{"compound": "CsRhSe2", "space_group": "R3m", "system": "(11-20) slab, 3.9 Å thin film", "method": "r2SCAN", "mean distance to the nearest neighbour [Å]": 2.696, "distance between the film's outermost nuclei [Å]": 3.405, "shortest distance between two atoms [Å]": 2.391}
{"compound": "ZnV2O4", "space_group": "I41/amd", "system": "Pb substituting for Zn, 1 in 4", "method": "PBEsol", "remark": "not the ground state", "density of states within about 0.4 eV of the Fermi level [states/eV per atom]": 0.568, "spin polarisation near the Fermi level [%]": 77.94, "net spin moment of the cell [μB]": 15.82, "largest spin moment on one atom [μB]": 1.641}
{"compound": "AuCuSn2", "space_group": "P-1", "system": "Sb substituting for Sn (site 3 of 3), 1 in 12", "method": "PBEsol", "substitution energy [eV]": 0.23}
{"compound": "Zr5Cu2Al", "space_group": "I4/mmm", "system": "(100) surface, 10.7 Å film", "method": "PBEsol", "surface energy [J/m2]": 1.80}
{"compound": "Ir3Zn", "space_group": "P-6m2", "system": "(11-20) surface, 8.2 Å film", "method": "r2SCAN", "calculated band gap [eV]": 0.00}
{"compound": "ScHf2Al9", "space_group": "P4/mmm", "system": "Pb substituting for Al (site 4 of 4), 1 in 36", "method": "HSE06", "substitution energy [eV]": 1.70}
{"compound": "HfNb2B4", "space_group": "Immm", "system": "neutral B vacancy (3-fold site), 35-atom cell, from the pure elements", "method": "SevenNet-l3i5 (machine-learned potential)", "formation energy [eV]": 1.75}
{"compound": "CdSn3Te4", "space_group": "P4/mmm", "system": "substitutional Sb on the Sn site (site 1 of 2), 1/12 substitution", "method": "BEEF-vdW", "remark": "doubtful: it includes the strain energy of another functional's geometry", "substitution energy [eV]": 0.68}
{"compound": "SrAg2Al2", "space_group": "I4/mmm", "system": "(1 0 0) slab, 4.3 Å thin film", "method": "r²SCAN+SOC", "remark": "doubtful: it includes the strain energy of another functional's geometry", "surface energy [J/m2]": 0.95}
{"compound": "Pb7S2Se3Te2", "space_group": "P-1", "system": "neutral vacancy on the Pb sublattice (next to 1 S and 5 Se), 28-site supercell", "method": "r2SCAN", "mean outward shift of the defect site's first shell of neighbours [Å]": 0.099, "largest shift of a host atom [Å]": 0.225}
{"compound": "Ba2MnO3", "space_group": "C2/c", "method": "HSE06", "remark": "not the ground state", "lattice constant a [Å]": 5.955, "lattice constant b [Å]": 11.51, "lattice constant c [Å]": 12.63, "β of the conventional cell [°]": 93.35}
{"compound": "In4PAs2Sb", "space_group": "P-42m", "system": "neutral antisite Sb on the P sublattice, 32-site supercell", "method": "r2SCAN", "mean outward shift of the defect site's first shell of neighbours [Å]": 0.202, "largest shift of a host atom [Å]": 0.203}
{"compound": "Ga7AlN6P2", "space_group": "Pm", "system": "neutral O in an interstitial position, 32-site supercell", "method": "TM", "calculated widest gap near the Fermi level [eV]": 0.271, "calculated gap between filled and empty levels [eV]": 0.088}
{"compound": "Sr2Sn3O8", "space_group": "C2/m", "method": "SevenNet-l3i5 (machine-learned potential)", "formation energy [eV/atom]": -2.11}
{"compound": "AuGa", "space_group": "P63/mmc", "system": "(11-20) surface, 7.7 Å film", "method": "r²SCAN+SOC", "work function [eV]": 4.40}
{"compound": "Ga6PAs5", "space_group": "Pm", "system": "Te substituting for As (site 3 of 5), 1 in 10", "method": "PBEsol", "remark": "doubtful", "substitution energy [eV]": 0.84}
{"compound": "Pd2InSb", "space_group": "P-6m2", "method": "PBEsol", "density of states within about 0.4 eV of the Fermi level [states/eV per atom]": 0.469}
{"compound": "RhPdGa", "space_group": "I4mm", "system": "(100) surface, 11.6 Å film", "method": "r2SCAN", "work function [eV]": 4.32}
{"compound": "V4Fe5Ga", "space_group": "P4/mmm", "system": "(101) surface, 8.4 Å film", "method": "PBEsol", "remark": "doubtful", "density of states within about 0.2 eV of the Fermi level [states/eV per atom]": 0.932, "spin polarisation near the Fermi level [%]": 8.76, "largest spin moment on one atom [μB]": 1.910}
{"compound": "RuNbO4", "space_group": "P-421m", "method": "PBEsol", "density of states within about 0.4 eV of the Fermi level [states/eV per atom]": 0.352, "shear modulus (Hill average) [GPa]": 109.9, "Young's modulus (Hill average) [GPa]": 290.4, "elastic constant C11 [GPa]": 358.5, "elastic constant C12 [GPa]": 267.1, "elastic constant C13 [GPa]": 198.9}
{"compound": "Cu2HgGeS3Te", "space_group": "Cm", "system": "Bi substituting for Te, 1 in 4", "method": "LDA", "calculated gap between filled and empty levels [eV]": 0.000}
{"compound": "TaAs", "space_group": "I41md", "system": "Ti substituting for Ta, 1 in 18", "method": "SevenNet-l3i5+D3(BJ) (machine-learned potential)", "substitution energy [eV]": -0.82}
{"compound": "Sc5Ir4Ga", "space_group": "P4/mmm", "system": "(1 1 0) slab, 4.5 Å thin film", "method": "HSE06", "calculated band gap [eV]": 0.00}
{"compound": "BaPdCuGa", "space_group": "R3m", "system": "(11-20) slab, 8.7 Å thin film", "method": "TM", "density of states within about 0.2 eV of the Fermi level [states/eV per atom]": 0.684}
{"compound": "GaAl2AsSb2", "space_group": "I-4m2", "method": "r²SCAN+D3(BJ)-ATM", "electron effective mass [m_e]": 0.11}
{"compound": "CoPt5", "space_group": "P-62m", "system": "(10-10) slab, 16.4 Å thin film", "method": "r2SCAN", "magnetic moment [μB/atom]": 0.73}
{"compound": "ordered Ge0.5Si3.5C", "space_group": "R3m", "system": "neutral C self-interstitial, 30-atom host supercell, chemical potentials taken from the elemental phases", "method": "WC", "remark": "doubtful: it includes the strain energy of another functional's geometry", "formation energy [eV]": 2.09}
{"compound": "TaBSe", "space_group": "R-3m", "system": "ultrathin sheet, layer number N = 1", "method": "rev-vdW-DF2", "density of states within about 0.2 eV of the Fermi level [states/eV per atom]": 0.202}
{"compound": "Th2NSbO", "space_group": "I-4m2", "system": "(100) surface, 12.0 Å film", "method": "SCAN+rVV10", "work function [eV]": 3.21}
{"compound": "W2VSnS8", "space_group": "Imm2", "method": "rVV10", "volume [Å³/atom]": 19.7}
{"compound": "Ca2Rh3As", "space_group": "R-3m", "system": "substitutional Ni on the Rh site, 1/12 substitution", "method": "SOGGA", "density of states within about 0.4 eV of the Fermi level [states/eV per atom]": 0.538}
{"compound": "TaWReS6", "space_group": "Cm", "system": "sheet, 1 layer", "method": "optB88-vdW", "remark": "doubtful: it includes the strain energy of another functional's geometry", "formation energy [eV/atom]": -0.99}